## ruthenium metal [Fm-3m, No. 225], tensile axis ∥ [210], all other σij = 0
RPBE results
true tensile stress (at 1% tensile strain): 3.78 GPa
true tensile stress (at 2.5% tensile strain): 9.03 GPa
true tensile stress (at 5% tensile strain): 17.2 GPa

## bond scission in CH3CH(CH2)CH3* yielding CH3C(CH2)CH3* + H* on Al-terminated Al3Ta(110) after adsorption of an additional 17.2 Al atoms nm⁻², cell cross-section 1.4 nm^2
harmonic transition-state theory on rev-vdW-DF2 results
remark: this method missed its lab check on clean surfaces' barriers
log10 of the backward rate constant in s⁻¹ (300 °C, per site at unit coverages): 7.9

## reaction Ni(tmeda)Cl2* → Ni(CH3N(CH3)CH2CHN(CH3)CH3)Cl2* + H* on Al-terminated NiAl(100), tmeda: tetramethylethylenediamine
RPBE//rev-vdW-DF2 results
remark: this method puts whole depositions too far uphill; may be bound too weakly, as this method favours another spin
reaction energy (each species adsorbed separately): -0.16 eV

## zinc blende boron nitride, defect pair of the H interstitial and substitutional C on the N site, charge -1, spin 1/2, about Cs symmetry, nucleus: N with 4 B at 1.55 to 1.57 Å, 2.54 Å from the atom with the most spin
DD-PBE0 on HSE06 geometries results
remark: this charge is never the stable one
isotropic ¹⁴N hyperfine coupling a: 9.31 MHz
axial ¹⁴N hyperfine coupling b (A∥ = a + 2b): 0.60 MHz
quadrupole coupling eQVzz/h of ¹⁴N: -0.14 MHz
net spin on the atom (in its Voronoi cell): 0.016 electrons

## Zn0.67Mg0.33O:Be (4.17 cat%), layered hexagonal structure with the layers fixed flat, zero stress, one Zn30Mg16Be2O48 special quasirandom structure (SQS)
PBEsol results
remark: not checked against measurements
lattice constant a: 3.410 Å
lattice constant c: 4.387 Å

## amorphous SiOₓ with x = 1.5 (modelled as Si44O66), reaction Si-O + H2 → Si-H + H-O of one molecule with one Si-O bond, at one 1.66 Å bond picked for a low transition state, with the attacked Si bonded to 2 O and 2 Si, and the leaving O to 2 Si at an angle of 147° to the bond
rev-vdW-DF2 on r²SCAN+rVV10 geometries results
remark: the same calculation in r2SCAN+rVV10 missed its lab check on reaction energies; the glass is a bond-switching model
reaction energy (from the free gas and the empty glass, negative if favourable): 1.04 eV

## wurtzite zinc(II) oxide [P6_3mc, No. 186], substitutional Pd on the Zn site, charge -1, spin 1/2, about Cs symmetry, nucleus: O with 3 Zn at 1.90 to 1.91 Å, 2.61 Å from the atom with the most spin
HSE06 results
principal ¹⁷O hyperfine value (smallest in size): -0.96 MHz
principal ¹⁷O hyperfine value (middle in size): -1.03 MHz
principal ¹⁷O hyperfine value (largest in size): -5.37 MHz
core-polarization part of the isotropic ¹⁷O hyperfine coupling: 0.79 MHz

## wurtzite gallium(III) nitride [P6_3mc, No. 186], defect pair of a N self-interstitial and substitutional Fe on the Ga site, charge +1, spin 5/2, about C1 symmetry, nucleus: N with 1 N at 1.25 Å, 1 Fe at 1.90 Å and 1 Ga at 1.91 Å, part of the defect, 1.9 Å from the atom with the most spin
r²SCAN on HSE06 geometries results
remark: a state with opposed spins is lower; not HSE06's ground state; in a test radical the isotropic part was over 25% off the all-electron value
isotropic ¹⁴N hyperfine coupling a: 8.93 MHz
axial ¹⁴N hyperfine coupling b (A∥ = a + 2b): 6.68 MHz

## oxygen vacancy with incorporated nitrogen near the interface between amorphous Al2O3 and the amorphous InGa3Zn2O8 beneath it, in the amorphous InGa3Zn2O8, 1.1 Å away from interface 1
HSE06 results
remark: one site in one model; the glass itself may hold the carrier; includes a wider rearrangement of the stack; this method missed its lab check
transition level above valence band of amorphous InGa3Zn2O8 (+3/+2): 1.99 eV

## luzonite-type Ga3AlAs4, substitutional Nb on the Ga site, chemically ordered alloy
HSE06 results
highest stable charge: 1 e
lowest stable charge: 0.00 e

## 4H-silicon carbide, defect pair of the H interstitial and substitutional O on the C site, k-type C site, M = 0 μB (q = +1), M = 1 μB (q = 0), metastable structure at q = +1
DD-r²SCAN results
remark: such values missed their lab check
relaxation energy (charge +1, from the geometry of charge 0): 0.49 eV
Huang Rhys factor (charge +1, from the geometry of charge 0): 9.7
effective phonon energy (charge +1, along the +1/0 configuration coordinate): 45 meV
relaxation energy (charge 0, from the geometry of charge +1): 0.45 eV
Huang Rhys factor (charge 0, from the geometry of charge +1): 8.7
effective phonon energy (charge 0, along the +1/0 configuration coordinate): 45 meV

## polar orthorhombic (Pca21) Hf0.5Zr0.5O2 with Lu on 6.25% of the cation sites and compensating vacancies on 1.56% of the O sites, (111) film at -2% biaxial strain, one quasi-random Hf15Zr15Lu2O63 cell, uniform polarization reversal through the tetragonal structure
r2SCAN results
remark: not checked against measurements
switching barrier: 40.8 meV per formula unit
energy of the reversed state relative to the start, with the dopants left in place: 12.7 meV per formula unit
spontaneous polarization (half the charge switched along c): 51.0 μC/cm²

## gas-phase reaction Hf(N(CH3)2)3Cp + HOSiH2OSiH2OH → Hf(OSiH2OSiH2OH)(N(CH3)2)2Cp + HN(CH3)2, path: direct proton transfer from the second OH; second reactant: a molecular model of a pair of neighbouring silanols; surface modeled: silica
transition-state theory with Eckart tunneling on PBE0-D3(BJ)//ωB97X-D3(BJ) results
remark: not checked against measurements; overstated, as the saddle lies below the reactants
log10 of the rate constant in cm³ molecule⁻¹ s⁻¹ (100 °C, high-pressure limit): -11.5
log10 of the rate constant in cm³ molecule⁻¹ s⁻¹ (200 °C, high-pressure limit): -13.0
log10 of the rate constant in cm³ molecule⁻¹ s⁻¹ (300 °C, high-pressure limit): -13.9
log10 of the rate constant in cm³ molecule⁻¹ s⁻¹ (400 °C, high-pressure limit): -14.5

## rock salt AlN with Sr on 4.17% of the cation sites and Ti on 4.17% of the cation sites, stress-free, one quasi-random Al44Sr2Ti2N48 cell
r²SCAN+rVV10 results
effective coordination number of Al: 5.8
mean bond length of Al: 2.033 Å
effective coordination number of Ti: 6.0
mean bond length of Ti: 2.066 Å
effective coordination number of Sr: 6.0
mean bond length of Sr: 2.297 Å

## Hf on Si's site near the interface of orthorhombic Hf0.5Zr0.5O2(100) on amorphous SiO2, 1.2 Å into the amorphous SiO2 from interface 2, at a site bonded to 4 O
r2SCAN results
remark: one site in one model; its rebonding leaves an atom further out short of a bond; involves a charge at which the stack's own anions bond to each other; the same calculation in HSE06 missed its lab check
effective correlation energy U (charge +1): -0.23 eV

## reactant-side complex in the gas-phase protolytic ligand exchange InF3 + (CH3)2NNH2 → In(CH3N(CH3)NH)F2 + HF, spin-zero state
ωB97X-D3(BJ) results
H-F distance (bond that the reaction forms): 2.19 Å
H-F Mayer bond order (bond that the reaction forms): 0.04